With r2SCAN, we obtain for W at the Σ11 (113)[1-10] symmetric tilt grain boundary of fcc Ir (1 solute atom per 0.86 nm²) (remark: not checked against measurements) a surface segregation energy from a substitutional site in bulk Ir, solute at its most stable site on either fracture surface (negative if bound) of -0.01 eV. Calculations on chlorine at the coincidence-lattice interface of iridium (111) with the nitrogen-terminated (111) face of TiN (Γ = 1/1.02 atoms/nm², 16:13 interface supercell, twisted by 13.9°, TiN lattice strained 0.8% and 0.8%) with r2SCAN (remark: not checked against measurements; an idealized interface, with no sites tried inside the TiN) yield an E_seg^FS, solute from a bulk substitutional site in Ir to the TiN fracture surface (negative = binding) of -6.39 eV.